Simulation summary

r2SCAN run on ordered W0.5Mo0.5GeSi (P4/mmm, no. 123), (110) surface plane, 6.9 Å thin film finished: work function = 4.34 eV
PBEsol run on Ti5AlSb2 (I4/mcm), (101) surface, 9.2 Å film finished: work function = 3.92 eV
PBEsol run on BaPdAg2 (R-3m), (11-20) surface, 6.9 Å film finished: work function = 3.56 eV
HSE06 run on F6 K2 Na1 Zn1, film with its surfaces parallel to the (110) planes, ≈9 Å thick, F → Br substitution at the outermost F sites (remark: doubtful) finished: work function = 6.48 eV
PBEsol run on Fe3 Pt1 (I4/mmm, no. 139), (100) surface plane, 5.5 Å thin film finished: work function = 4.74 eV
HSE06 run on Al6 Co1 Rh2 Ru3 (Immm, no. 71), (001) surface plane, 18.8 Å thin film finished: work function = 4.73 eV
HSE06 run on Al4 Co1 Cu1 Ru2 (P4mm, no. 99), (110) surface plane, 10.5 Å thin film (remark: doubtful) finished: work function = 4.77 eV
PBEsol run on Au1 Pt2 (I4/mmm, no. 139), (100) surface plane, 8.4 Å thin film finished: work function = 5.28 eV